Calculated properties

DFT-LDA gives the rhombohedral PbSnO$_2$ (11$\bar{2}$0) surface [R3m, rhombohedral] (t$_{film}$ = 7.6 Å) an ionization potential (IP) of 4.89 eV. PET-OMat-S (machine-learned potential) predicts that hexagonal ScCd$_3$ [P6$_3$/mmc, hexagonal] has a formation enthalpy of -0.23 eV/atom.